First-principles data

- alpha-quartz silicon(IV) oxide, Cu-C pair (Cu_i–C_Si), charge +1: r2SCAN (remark: such values missed their lab check) initial-state O 1s core-level binding-energy shift relative to the perfect crystal, averaged over 2 atoms 1.2 Å from the defect center 2.08 eV, initial-state O 1s core-level binding-energy shift relative to the perfect crystal, averaged over 2 atoms 2.4 Å from the defect center 1.67 eV, initial-state Si 2p core-level shift ΔEB with respect to the perfect crystal for the atom at 2.7 Å from the defect centre 1.26 eV, initial-state Si 2p core-level shift ΔEB with respect to the perfect crystal for the atom at 2.8 Å from the defect centre 1.23 eV, initial-state O 1s core-level shift ΔEB with respect to the perfect crystal for the atom at 3.1 Å from the defect centre 0.83 eV, initial-state O 1s core-level binding-energy shift relative to the perfect crystal, averaged over 2 atoms 3.3 Å from the defect center 1.67 eV
- monoclinic hafnium(IV) oxide, B interstitial defect (B_i), charge +3: r2SCAN (remark: such values missed their lab check) initial-state O 1s core-level shift ΔEB with respect to the perfect crystal for the atom at 1.4 Å from the defect centre 1.79 eV, O 1s binding energy shift from the defect-free crystal in the initial-state approximation, for one atom 1.5 Å from the defect centre (lower value of 2 site types at this distance) 1.55 eV, mean O 1s BE shift vs. defect-free bulk in the initial-state approximation (2 atoms 1.5 Å from the defect centre, higher-valued of 2 groups at this distance) 1.69 eV, initial-state O 1s core-level shift ΔEB with respect to the perfect crystal for the atom at 3.0 Å from the defect centre 0.50 eV, initial-state O 1s core-level shift ΔEB with respect to the perfect crystal for the atom at 3.1 Å from the defect centre 0.81 eV, O 1s binding energy shift from the defect-free crystal in the initial-state approximation, for one atom 3.4 Å from the defect centre (lower value of 2 site types at this distance) 0.61 eV